Calculated properties

L11 PtCu, neutral Pt vacancy, 32-atom supercell; GGA-PBE; density of electronic states g(E) within roughly 0.4 eV on either side of the Fermi level: 0.562 states/eV per atom
BaSrHf2Pt4Bi4 in No. 160; r²SCAN+rVV10; density of electronic states g(E) within roughly 0.4 eV on either side of the Fermi level: 0.244 states/eV per atom
RuNi6Al7 in No. 123; revPBE; density of electronic states g(E) within roughly 0.4 eV on either side of the Fermi level: 0.460 states/eV per atom
ThIrGa in P31m, neutral Th vacancy, 27-atom cell; r²SCAN+D3(BJ); density of electronic states g(E) within roughly 0.4 eV on either side of the Fermi level: 0.632 states/eV per atom
Pt4Ni4Ge3Si5 in No. 6; GGA-PBEsol; density of electronic states g(E) within roughly 0.4 eV on either side of the Fermi level: 0.282 states/eV per atom
TiNbCN in I-4m2; DFT-LDA; density of electronic states g(E) within roughly 0.4 eV on either side of the Fermi level: 0.344 states/eV per atom; enthalpy of mixing ΔH_mix from the P4/mmm end members TiNbN2 and TiNbC2: -28.24 meV per atom
SrCaRu2O6 in No. 38; GGA-PBEsol; density of electronic states g(E) within roughly 0.4 eV on either side of the Fermi level: 0.661 states/eV per atom
Ru2Pt in No. 155; r2SCAN meta-GGA; density of electronic states g(E) within roughly 0.4 eV on either side of the Fermi level: 1.101 states/eV per atom
Ir2PtNiSi4 in No. 6, Al on the Si site (site 2 of 4), substitution level 1/16; GGA-PBE; density of electronic states g(E) within roughly 0.4 eV on either side of the Fermi level: 0.258 states/eV per atom
Ba2FeNbO6 in P4/mmm; r²SCAN+rVV10 (remark: not the ground state); density of electronic states g(E) within roughly 0.4 eV on either side of the Fermi level: 0.114 states/eV per atom; spin polarization around the Fermi energy: -37.74 %; largest local magnetic moment (spin contribution): 3.998 μ_B
NbFeCo3Cu3 in P-4m2, Zn substituting for Co (next to 4 Co, 4 Cu and 4 Nb), 8.33% Zn; GGA-PBE; density of electronic states g(E) within roughly 0.4 eV on either side of the Fermi level: 0.810 states/eV per atom; spin polarization around the Fermi energy: -40.31 %; total spin magnetic moment of the cell: 16.24 μ_B; largest local magnetic moment (spin contribution): 2.793 μ_B
Re3Al in No. 63; WC; density of electronic states g(E) within roughly 0.4 eV on either side of the Fermi level: 0.665 states/eV per atom